Computed values

Within DFT (PBEsol), a La dopant on a Sr site in Al1 O6 Sr2 Ti1 [Fm-3m] (site fraction 1/8) is found to have a substitution energy of -3.39 eV.
Within DFT (r2SCAN), Pd substituting for Pt (next to 12 Pt) in RhPt4 [R-3m] (1 in 28) is found to have a substitution energy of -0.13 eV.